Calculated properties

formula, symmetry, system, measured, functional, remark, magnetic moment [μB per atom]
HfNbV2O8, P2, "spin-polarized, FM", -, PBE, -, 0.2
BaFeV3O10, P-1, -, -, r2SCAN, -, 0.0
VO, I4/mmm, under 2 GPa, -, RPBE, -, 0.0
TiNbO4, I-4m2, +1.2% biaxial strain parallel to (001), -, HSE06, -, 0.2
Fe4CoPt3, I4/mmm, -, -, LDA, -, 1.7
NaVSe2, R-3m, -, -, optB86b-vdW, -, 0.5
Co3Ag3Sn2, R-3m, -, -, PBEsol, -, 0.4
Cr3NbN4, P4/mmm, -, -, revPBE, -, 1.0
LiFeSb, P4/nmm, -, -, SCAN, -, 0.9
spinel CoRh2O4, -, -, -, PBE, -, 0.4
RbCo2F7, Cmmm, -, -, PBE+U, -, 0.0
Mn2Co3Ni3, P-4m2, +2% uniaxial strain along [001], -, PBEsol, -, 1.2
MnRh, Pm-3m, +1% biaxial strain parallel to (001), -, revPBE, -, 2.1
CaCrF4, I4/mcm, ferromagnetic (101) sheets with alternating magnetization, -, PBEsol, -, 0.0
ilmenite-type MnSnO3, R-3, "ε = +1.5% along [1-100], all other strain components zero", -, PBEsol, -, 0.0
ScTaFe3Pt3, P-4m2, +1% biaxial strain in the (001) plane, -, PBE, -, 0.7
MnCl2, C2/m, shear strain of +1.5% between the [010] and [100] directions, -, rev-vdW-DF2, -, 0.0
Mg14VGa, Amm2, -, -, r2SCAN, -, 0.2
HoAs, Fm-3m, "+3% biaxial strain in the (110) plane, other dimensions held", -, revTPSS, not the ground state, 2.0
MnNbSn2, P21, -, -, r2SCAN, -, 0.8
Co3Pt2Mn, P4/mmm, -, -, PBEsol, -, 1.1
MnPd6Ni5, P4/mmm, -, -, PBE, -, 0.8
KSrMnO3, Cmce, -, -, PBE+U, -, 0.0
FeAg, R-3m, -, -, WC, -, 1.4
MoVN2, P4/mmm, -, -, PBEsol, doubtful, 0.1
ReSTe, P-6m2, -, -, r2SCAN, -, 0.1
Heusler VNi2Sn, Fm-3m, -, -, PBEsol, not the ground state, 0.2
MnFePd3Ni3, Pmmm, +2.4% uniaxial strain along [010], -, LDA, -, 1.2
KMnS2, C2/c, -, -, PBE, -, 0.5
Ni2PtPd, P4/mmm, -, -, PBEsol, -, 0.6
MnS2, Pa-3, -, -, PBE, -, 0.3
FeCo, Pm-3m, cell parameters taken from FePd, unstrained FeCo (Pm-3m): saturation moment per atom 2.42 μB (ordered alloy), SCAN, -, 2.5